Simulation summary

| crystal | case | method | remark | segregation energy from the ninth atomic layer to the third atomic layer (negative if favourable) [eV] |
|---|---|---|---|---|
| clean GaAs(001)-c(4×4)β surface | neutral Mg atom on Ga's site, periodic surface cell, 1.28 nm² | HSE06-D3(BJ)//r²SCAN+rVV10 | r2SCAN+rVV10 missed its lab check; may include the trapping of the dopant's carrier | -0.70 |